{"formula": "tetragonal AgCsC2", "sg": "P42/mmc", "case": "C-site Si, 1 in 16", "xc": "GGA-PBEsol", "energy of substitution [eV]": 1.60}